Simulation summary

Within HISS, V_Si near SiO2/4H-SiC on the polar (0001) and (000-1) faces (4H-SiC(0001) Si face against SiO2, interface 1, 3.2 Å into the 4H-SiC, 4 C nearest neighbours) (remark: one site in one model; one charge is only metastable; the same calculation in HSE06 missed its lab check) is found to have a transition level above valence band of 4H-SiC (-3/-4) of 3.73 eV.